r²SCAN+rVV10 run on SrNaRbBr4 (space group P2_1/m, No. 11) finished: electron effective mass me* at 17° from a = 0.41 m_e, electron effective mass perpendicular to that direction = 0.39 m_e